Calculated properties

1. hexagonal Ni2Co3Pd (space group #187), -1.5% biaxial strain in (11-20), no Poisson relaxation: DFT (PBEsol) lowest zone-centre optic mode frequency (negative when imaginary) 76.43 cm-1
2. hexagonal YRuAl (space group #189): DFT (PBEsol) average volume per atom 18.4 A^3/atom
3. tetragonal Ta2MoC2Si (space group #107): optB86b-vdW calculated electronic band gap 0.00 eV
4. tetragonal ordered GaP0.2As0.8 (space group #82): DFT-LDA heat of formation -0.35 eV per atom
5. Cs2Ca2SbBi (space group P4mm): r2SCAN meta-GGA average volume per atom 44.6 A^3/atom
6. monoclinic CaV2O6 (space group #12): DD-RSH-CAM calculated electronic band gap 6.16 eV
7. tetragonal BaYSe2F (space group #123): PET-MAD-S 1.6+D3(BJ) (machine-learned potential) isotropic shear modulus μ (Hill approximation) 33.22 GPa, VRH-averaged elastic modulus E 83.89 GPa, elastic stiffness c11 126.9 GPa, elastic stiffness c12 29.60 GPa, elastic stiffness c13 15.05 GPa, elastic stiffness c33 157.6 GPa
8. tetragonal Sc3Mn2Pd (space group #123): HSE06 hybrid DFT (remark: without LO-TO splitting) maximum zone-center phonon frequency (no LO-TO splitting) 235 cm-1
9. tetragonal Ta2NbRu (space group #123): optPBE-vdW average volume per atom 17.0 A^3/atom
10. orthorhombic BaPbLu4O8 (space group #38): DD-PBE0 calculated electronic band gap 4.59 eV
11. tetragonal ScAuCu (space group #123): HISS average volume per atom 16.8 A^3/atom
12. orthorhombic In2AlSb3 (space group #44): DFT (PBEsol) average volume per atom 32.6 A^3/atom
13. cubic AgTeF6 (space group #225): HSE06 hybrid DFT (remark: doubtful: it includes the strain energy of another functional's geometry) heat of formation -1.76 eV per atom
14. tetragonal AgHg2GaTe4 (space group #121): r²SCAN0 calculated electronic band gap 1.42 eV
15. orthorhombic AuCu (space group #59): optB88-vdW (remark: doubtful: it relaxed to a cell whose proportions differ from the given one's by over 8%) calculated electronic band gap 0.00 eV
16. monoclinic ordered Mg0.25Cd0.5Zn0.25O (space group #8): B3LYP calculated electronic band gap 2.27 eV
17. tetragonal HfCuNi (space group #107): PET-OMat-S (machine-learned potential) elastic stiffness c44 59.49 GPa, ν_H 0.327, longitudinal sound velocity v_l (polycrystalline) 4.416 km s⁻¹, transverse elastic wave velocity in the polycrystal 2.239 km s⁻¹, Θ_D (elastic) 305.8 K
18. rhombohedral Y2ZnCo3 (space group #166): r2SCAN meta-GGA (remark: doubtful: it relaxed to a cell whose proportions differ from the given one's by over 8%) elastic stiffness c13 51.04 GPa, elastic stiffness c33 132.3 GPa, elastic stiffness c44 26.87 GPa, largest on-site spin moment 1.670 μB, ν_H 0.312, longitudinal sound velocity v_l (polycrystalline) 4.585 km s⁻¹
19. B2NP (space group Pmn21), at 9 GPa: HSE06 hybrid DFT calculated electronic band gap 1.10 eV
20. orthorhombic MgHfN2 (space group #62): PET-OMat-S (machine-learned potential) isotropic average of the lattice thermal conductivity tensor at 300 K 21.00 W/(m·K), directionally averaged lattice thermal conductivity at 300 K without isotope scattering 21.33 W/(m·K)
21. CaTiZnGa (space group F-43m), on the lattice of CaScZnGa: SCAN+rVV10 density of electronic states g(E) within roughly 0.2 eV on either side of the Fermi level 0.740 states/eV per atom, Fermi velocity averaged over the Fermi surface 2.727 10⁵ m/s, spin polarisation of the electronic states near the Fermi level 52.14 %, largest on-site spin moment 1.061 μB
22. tetragonal CsMg4Bi3 (space group #123): PBEsol+D3(BJ) average volume per atom 30.8 A^3/atom
23. hexagonal Ca6SeS5 (space group #189): DFT-LDA lowest zone-centre optic mode frequency (negative when imaginary) 128.6 cm-1
24. orthorhombic HgCd2S2Se (space group #44): DFT-LDA average volume per atom 25.1 A^3/atom